compound & system & method & remark & reaction energy at infinite separation of the adsorbed species [eV] \\
\hline
surface step CpRh(cod)* + O* → CpRh(cyclo[CH₂CH₂CHCHCH₂CHCHCH])* + OH* on the Rh(100) surface & cod: 1,5-cyclooctadiene & r²SCAN+rVV10//rev-vdW-DF2 & this method puts whole depositions too far uphill; an adsorbate's ring lies on the surface, and has nearly left its metal & -2.08 \\